Calculated properties

Mg2Sc2Pt3 (R-3m), +3% biaxial strain in the (0001) plane
functional: DFT (r2SCAN)
εzz (z normal to the (0001) plane): -2.495 %